Formula & Symmetry & Theory & Result \\
\hline
HgC₄N₂H₄Cl₂ & C2/m & r²SCAN+rVV10 and r²SCAN & Frohlich constant for electrons 4.55; polaron binding energy for electrons 100 meV; e⁻ polaron eff. mass 5.3 m_e; Fröhlich α (holes) 4.25; binding energy E_pol of a hole polaron 95 meV; effective LO phonon energy ħω_LO 21 meV \\
delafossite YCuO2 & R-3m & r²SCAN & phonon contribution to the Helmholtz free energy (T = 50 K) 56 meV/atom; phonon contribution to the Helmholtz free energy (T = 100 K) 53 meV/atom; phonon contribution to the Helmholtz free energy (T = 200 K) 40 meV/atom; phonon contribution to the Helmholtz free energy (T = 298 K) 19 meV/atom; phonon contribution to the Helmholtz free energy (T = 600 K) -84 meV/atom; phonon contribution to the Helmholtz free energy (T = 1000 K) -277 meV/atom \\